- LiCuO2 (P21/c): r2SCAN+U ΔH_f -1.2 eV atom⁻¹
- ordered In₂Se₁.₅S₁.₅ (P3m1, #156): r2SCAN+rVV10 bulk modulus B 37 GPa